Simulation summary

## gas-phase reaction GeH4 + HN(CH3)2 → GeH3N(CH3)2 + H2
ωB97X-D3(BJ) results
Ge–N internuclear separation for the new bond in the first-listed product: 1.84 angstrom
Mayer bond order of the new Ge-N bond in the first product: 1.00
partial atomic charge (Hirshfeld) on Ge in product 1: 0.33 e
internuclear distance R(H–H) of the bond created in the second product: 0.76 angstrom
MBO of the newly formed H–H bond in the second product: 1.00